Crystal  Space group  Case  Method  Remark  Result
Ga₂Se₂Te  I4₁md  +1.5% biaxial strain parallel to (001), zero out-of-plane strain  DFT-PBEsol  -  hole conductivity effective mass (directional harmonic mean) 0.403 m_0; elastic strain energy 2.180 meV/atom; mean biaxial stress (tension positive) 0.924 GPa
Cs₂PbZn₂S₄  C2/m  -  SCAN  -  hole conductivity effective mass (directional harmonic mean) 1.193 m_0
HfTi₃O₈  C222  -  DFT-PBEsol  doubtful  hole conductivity effective mass (directional harmonic mean) 2.441 m_0
AsSeF  P2₁  -  rVV10  -  hole conductivity effective mass (directional harmonic mean) 0.778 m_0; Hill shear modulus 13.06 GPa; isotropic Young's modulus in the Voigt–Reuss–Hill (VRH) scheme 32.36 GPa; VRH Poisson's ratio 0.239